Calculated properties

[DD-RSH-CAM] ZnInGaO4 (R3m), Gd on In's site: distance from the Gd atom to its nearest neighbour, O (charge +2) = 2.18 Å, displacement of the Gd atom from the lattice site (charge +2) = 0.37 Å, distance from the Gd atom to its nearest neighbour, O (charge +1) = 2.28 Å, displacement of the Gd atom from the lattice site (charge +1) = 0.14 Å, distance from the Gd atom to its nearest neighbour, O (charge 0) = 2.28 Å, displacement of the Gd atom from the lattice site (charge 0) = 0.16 Å
[r²SCAN] β-gallium(III) oxide, Gd substituting for Ga, on the 4i site with 6 O neighbours at a mean 2.00 Å: distance from the Gd atom to its nearest neighbour, O (charge 0) = 2.17 Å, displacement of the Gd atom from the lattice site (charge 0) = 0.24 Å
[r²SCAN] ordered Hf0.5Zr0.5O2 (Cmmm), Gd substituting for Hf: distance from the Gd atom to its nearest neighbour, O (charge 0) = 2.20 Å, displacement of the Gd atom from the lattice site (charge 0) = 0.17 Å